Computed values

1. SrPdPt2Ga4 (R-3m, no. 166): r²SCAN number of electrons in occupied 4p states per Ga atom 2.2, normalized first moment of the occupied Ga 4p projected density of states about EF -3.73 eV
2. RbPuNbO6 (C2): r2SCAN+U first-neighbor distance r(Pu–O) 1.80 Å, first-neighbor distance r(Nb–O) 1.83 Å, first-neighbor distance r(Rb–O) 2.90 Å